DFT results

At the DFT-PBEsol level, orthorhombic mercury cadmium tin telluride HgCd₂Sn₂Te₅ in Imm2, no. 44 (remark: doubtful) shows a D(E) averaged from about 0.2 eV below to about 0.2 eV above EF of 0.276 states/eV per atom.